First-principles data

V_Si near the interface of SiO2 on the 4H polytype of SiC, (11-20) face, 2.3 Å into the 4H-SiC from interface 1, at a site bonded to 4 C / HSE06 hybrid DFT (remark: one site in one model; the defect moves or rebonds away from this site; this method missed its lab check; includes rebonding) / vertical level above valence band of 4H-SiC (charge -1 to -2) 3.73 eV / relaxation energy after the vertical transition (charge -1 to -2) 0.81 eV / vertical level above valence band of 4H-SiC (charge -2 to -1) 2.19 eV / relaxation energy after the vertical transition (charge -2 to -1) 0.73 eV / mass-weighted displacement ΔQ between the charge states (-1/-2) 10.7 amu^½ Å